First-principles data

DFT-r2SCAN gives ZrSnSb [P4/nmm, #129] a reflectivity (450 nm) of 51 %, a reflectivity (550 nm) of 47 %, a reflectivity (633 nm) of 46 % and a reflectivity (650 nm) of 46 %. DFT-r2SCAN predicts that YPt2In3 [P6/mmm, #191] has a reflectivity (450 nm) of 46 %, a reflectivity (550 nm) of 49 %, a reflectivity (633 nm) of 46 % and a reflectivity (650 nm) of 47 %. DFT-r2SCAN predicts that La2CoPtN [P4/mmm, #123] has a reflectivity (450 nm) of 41 %, a reflectivity (550 nm) of 49 %, a reflectivity (633 nm) of 51 % and a reflectivity (650 nm) of 50 %. DFT-r2SCAN gives CaMgIn [P-62m] a reflectivity (450 nm) of 60 %, a reflectivity (550 nm) of 63 %, a reflectivity (633 nm) of 67 % and a reflectivity (650 nm) of 68 %. DFT-r2SCAN gives Ca2GeN2 [P42/mbc] a reflectivity (450 nm) of 23 %, a reflectivity (550 nm) of 20 %, a reflectivity (633 nm) of 19 % and a reflectivity (650 nm) of 19 %. DFT-r2SCAN gives Nb2V3Ir [P63/mmc] a reflectivity (450 nm) of 59 %, a reflectivity (550 nm) of 63 %, a reflectivity (633 nm) of 62 % and a reflectivity (650 nm) of 62 %. DFT-r2SCAN predicts that ordered GeSe0.2S0.8 [C2/m, #12] has a reflectivity (450 nm) of 73 %, a reflectivity (550 nm) of 63 %, a reflectivity (633 nm) of 61 % and a reflectivity (650 nm) of 61 %. r2SCAN+rVV10 gives Y8ZnTe4S3 [R-3m, #166] a reflectivity (450 nm) of 25 %, a reflectivity (550 nm) of 32 %, a reflectivity (633 nm) of 37 % and a reflectivity (650 nm) of 39 %. DFT-r2SCAN gives ordered CaMgGe0.5Si0.5 [P-6m2, #187] a reflectivity (450 nm) of 53 %, a reflectivity (550 nm) of 60 %, a reflectivity (633 nm) of 61 % and a reflectivity (650 nm) of 60 %. r2SCAN+rVV10 gives La3PSe2 [C2/m, #12] a reflectivity (450 nm) of 24 %, a reflectivity (550 nm) of 14 %, a reflectivity (633 nm) of 7 % and a reflectivity (650 nm) of 7 %. DFT-r2SCAN gives HfZrBi [P4/nmm, #129] a reflectivity (450 nm) of 49 %, a reflectivity (550 nm) of 49 %, a reflectivity (633 nm) of 51 % and a reflectivity (650 nm) of 51 %. DFT-r2SCAN predicts that Ca2MgPd3Sb4 [P-4m2] has a reflectivity (450 nm) of 39 %, a reflectivity (550 nm) of 35 %, a reflectivity (633 nm) of 36 % and a reflectivity (650 nm) of 38 %. DFT-r2SCAN predicts that La2NiAs2 [P6_3/mmc, #194] has a reflectivity (450 nm) of 33 %, a reflectivity (550 nm) of 41 %, a reflectivity (633 nm) of 47 % and a reflectivity (650 nm) of 47 %. DFT-r2SCAN gives La2Ni2Al [P4/mbm, #127] a reflectivity (450 nm) of 58 %, a reflectivity (550 nm) of 58 %, a reflectivity (633 nm) of 58 % and a reflectivity (650 nm) of 58 %. DFT-r2SCAN predicts that Pd7Cu4Ag [C2/m] has a reflectivity (450 nm) of 56 %, a reflectivity (550 nm) of 62 %, a reflectivity (633 nm) of 65 % and a reflectivity (650 nm) of 66 %. DFT-r2SCAN gives GdTl [P4/mmm, #123] a reflectivity (450 nm) of 52 %, a reflectivity (550 nm) of 54 %, a reflectivity (633 nm) of 51 % and a reflectivity (650 nm) of 51 %. DFT-r2SCAN gives Ti2MoAu [P4/mmm] a reflectivity (450 nm) of 55 %, a reflectivity (550 nm) of 60 %, a reflectivity (633 nm) of 57 % and a reflectivity (650 nm) of 56 %. DFT-r2SCAN gives Hf2TaCo [P4/mmm, #123] a reflectivity (450 nm) of 49 %, a reflectivity (550 nm) of 56 %, a reflectivity (633 nm) of 62 % and a reflectivity (650 nm) of 62 %. DFT-r2SCAN gives Zr6C3ON2 [C2/m, #12] a reflectivity (450 nm) of 19 %, a reflectivity (550 nm) of 42 %, a reflectivity (633 nm) of 66 % and a reflectivity (650 nm) of 68 %. DFT-r2SCAN predicts that ScCu2Ge2 [P4/nmm, #129] has a reflectivity (450 nm) of 57 %, a reflectivity (550 nm) of 59 %, a reflectivity (633 nm) of 63 % and a reflectivity (650 nm) of 63 %. r2SCAN+rVV10 predicts that Y8AuGe3Te4 [R-3m, #166] has a reflectivity (450 nm) of 35 %, a reflectivity (550 nm) of 35 %, a reflectivity (633 nm) of 37 % and a reflectivity (650 nm) of 37 %. r2SCAN+rVV10 gives ZrBr [R-3m, #166] a reflectivity (450 nm) of 40 %, a reflectivity (550 nm) of 35 %, a reflectivity (633 nm) of 32 % and a reflectivity (650 nm) of 32 %. DFT-r2SCAN gives Rh5Sn [Cmmm, #65] a reflectivity (450 nm) of 67 %, a reflectivity (550 nm) of 68 %, a reflectivity (633 nm) of 71 % and a reflectivity (650 nm) of 72 %. r2SCAN+rVV10 gives Ca4RhCuZn2 [P-6m2, #187] a reflectivity (450 nm) of 51 %, a reflectivity (550 nm) of 61 %, a reflectivity (633 nm) of 65 % and a reflectivity (650 nm) of 66 %.